Computed values

tetragonal HfTiCN (P4/mmm, no. 123) (under biaxial strain of +1% in the (001) plane) was studied in DFT-PBE, where its calculated energy band gap equals 0.00 eV.
Within PET-MAD-S 1.6+D3(BJ) (machine-learned potential), tetragonal AlInSb2 (I-42d, no. 122) (under biaxial strain of +1% in the (001) plane) is found to have an elastic strain energy of 1.196 meV atom⁻¹ and a mean in-plane stress σ_∥ (positive = tensile) of 0.606 GPa.